formula & space group & case & theory & remark & result \\
\hline
Ga$_2$Nb$_3$ & P4/mbm & crystal structure from r2SCAN & LAK & - & Fermi velocity averaged over the Fermi surface 5.13 ×10⁵ m/s \\
bare W(110) slab & - & reaction Ru(EtCp)2 → C14H17Ru* + H* (by C-H scission; Ru(EtCp)2 = bis(ethylcyclopentadienyl)ruthenium) at a full inhibitor layer of bis(dimethylamino)dimethylsilane (bound by SiMe2(NMe2)2 → SiC4H12N* + C2H6N*; 1.3 per nm²), 1.48 nm² supercell & r2SCAN+rVV10 & an unconfirmed saddle; the inhibitors move aside, over an unknown barrier & q$_{Bader}$ of the reacting C atom at the transition state -0.34 e; q$_{Bader}$ of the reacting H atom at the transition state -0.10 e \\
PO adsorbed on Si-terminated C54-TiSi2(111) & - & - & rev-vdW-DF2 & - & net charge of the adsorbed species by Bader analysis -1.43 e; ΔΦ (after minus before adsorption) at one adsorbate per 1.36 nm² 0.01 eV; ω$_{max}$ of the adsorbate (harmonic) 535 cm^-1 \\
Rh(acac)(CO) adsorbed on Si-terminated MnP-type RhSi(011) (axes b < a < c) & - & acac: acetylacetonate & rev-vdW-DF2 & - & minimum adsorbate–surface Rh–Si distance 2.28 angstrom; shortest rhodium-rhodium bond from adsorbate to surface 2.79 angstrom; minimum adsorbate–surface O–Si distance 1.71 angstrom; maximum C-C bond length within the adsorbate 1.50 angstrom; longest carbon-oxygen bond length in the adsorbate 1.33 angstrom; intra-adsorbate Rh–O bond length 2.11 angstrom \\